DFT results

| Formula | Space group | System | Method | Result |
|---|---|---|---|---|
| Ga$_3$Al$_2$NP$_4$ | #8 | - | HSE06 | atomic volume 18 Å³ per atom |
| intermetallic ScPd$_6$Ga$_2$ | #12 | (010) surface, thickness t = 4.5 Å | r2SCAN | work function Φ 4.5 eV |
| intermetallic Mg$_3$La$_3$Au$_2$In | #189 | - | HSE06 | DOS within ~0.2 eV of E$_F$ 0.650 states/eV per atom |
| HfNb2TiO8 | C2 | neutral O vacancy (next to 2 Nb and 1 Ti), 36-atom cell | PBEsol | DOS within ~0.4 eV of E$_F$ 0.418 states/eV per atom; near-E$_F$ spin polarization 19.85 %; highest spin magnetic moment among all atomic sites 0.213 Bohr magnetons |